First-principles data

| formula | symmetry | method | result |
|---|---|---|---|
| V2ZrSe4 | Cm, No. 8 | HSE06 | calculated band gap 1.0 eV |
| Rb2SmErS4 | P2/m | r²SCAN+rVV10 | nearest-neighbour Er–S distance 2.74 Å; nearest-neighbour Sm–S distance 2.80 Å; nearest-neighbour Rb–S distance 3.28 Å |